titanium tantalum silicide (Ti2TaSi) (I-4)
functional: r2SCAN meta-GGA
root-mean-square band velocity at EF: 1.55 10⁵ m/s

rubidium gold chromium oxide (RbAuCrO4) (Cmcm)
functional: HSE06 hybrid DFT
calculated direct gap Eg^dir: 2.19 eV

lithium tin oxide (Li2SnO2) (P21/m)
functional: optB86b-vdW
ρ_calc: 3.97 g/cm^3
energy relative to the most stable decomposition products: 136 meV/atom

LiCl (P63mc)
functional: TASK
calculated energy difference ΔEg between the smallest direct and fundamental band gaps in TASK: 0.00 eV

lithium samarium selenide (LiSmSe2) (R-3m), carriers: both
functional: a model fitted to full electron-phonon transport (PBEsol, on bands fitted to HSE06's)
optimal orientation-averaged n-type S²σ from a model fitted to full e-ph matrix elements: 11 μW/(cm K²)
p-type PF_max (averaged over directions, model fitted to full electron-phonon matrix elements): 3.8 μW/(cm K²)

intermetallic Li3Ga2 (R-3m)
functional: isotropic Eliashberg theory in PBEsol
superconducting transition temperature from isotropic Eliashberg theory: 0.0 K

intermetallic NaInSn6 (Fm-3m)
functional: r2SCAN meta-GGA
ρ_calc: 6.60 g/cm^3
energy relative to the most stable decomposition products: 180 meV/atom
E_coh: 2.81 eV per atom
DOS at EF: 0.52 per eV per atom

HgF2 (Fm-3m)
functional: r²SCAN+D4
magnetic moment per atom: 0.0 μB/atom

La3Co (Immm)
functional: r²SCAN+rVV10
magnetic moment per atom: 0.0 μB/atom

BaCaSnS4 (I-4)
functional: r²SCAN, averaged at 300 K
average effective mass of holes: 1.21 mₑ

Y2Mg2ZnN4 (P63/mmc), temperature: 300
functional: Boltzmann equation in PET-MAD, on a structure that the potential relaxed and DFT didn't
κC/(κP + κC) at 300 K (phonon BTE, ML potential): 3 %
four-phonon scattering fraction for heat-carrying phonons at 300 K (BTE, MLIP): 4 %
phonon mean free path at 50% cumulative lattice thermal conductivity at 300 K (BTE, machine-learning potential): 35.7 nm

Li3Ge (R3m)
functional: r2SCAN meta-GGA
formation energy: -0.4 eV per atom

ZrTi2S6 (C2/m)
functional: r²SCAN+D4
min. optical phonon freq. (Γ point): 65 cm-1
maximum zone-center phonon frequency with LO-TO splitting: 384 cm-1

sodium lutetium tungsten oxide (Na5LuW4O16) (I41/a)
functional: HSE06 hybrid DFT
calculated direct gap Eg^dir: 6.10 eV

LiAu2I3 (C2221)
functional: r²SCAN+rVV10
average volume per atom: 32 Å³/atom

KTlTe2 (P-6m2), gap: own, wavelength: 2000, thickness: 500
functional: r²SCAN+rVV10
calculated offset of the absorption edge above Eg: 1.15 eV
calculated Kane energy at the minimum direct band gap: 0.00 eV
variation of the optical absorption onset with polarisation: 1.16 eV
optical absorption coefficient α at 2000 nm: 0.00 per μm
theoretical maximum solar cell efficiency for a film 500 nm thick: 1.5 %